Simulation summary

crystal, space group, functional, remark, magnetic moment per atom [μB/atom]
PrCd3O5, R-3m, r2SCAN, 4f moments left out; the magnetic order is undecided, 0.1
TaFe2As3, P6_3/mcm, r²SCAN+rVV10, -, 0.0
Cr2Sn2S5, P-1, r²SCAN+rVV10, the magnetic order is undecided, 0.0
ZrTi2Mo2N5, C2/m, r2SCAN, -, 0.0
NaLiCuOF2, P2_1/m, r2SCAN, -, 0.0
Ni3Mo5Cl24, P-31m, r²SCAN+U+rVV10, the magnetic order is undecided, 0.4
Ti2TcO6, Imm2, r2SCAN, -, 0.0
Co2BeB, P-6m2, r2SCAN, -, 0.4
radium iodide, Fm-3m, r2SCAN, -, 0.0
RuAl3, P4_2/mnm, r2SCAN, -, 0.0
FeTiO3F, P4_1, r²SCAN+U, -, 0.0
Ni2NbSi, R-3m, r2SCAN, -, 0.3
ThZr5Ni2, Cm, r2SCAN, -, 0.0
PbTiTeO6, P-31c, r²SCANh, -, 0.0
rock-salt lanthanum antimonide, Fm-3m, r2SCAN, -, 0.0
LiHgPb2, Cmmm, r2SCAN, -, 0.0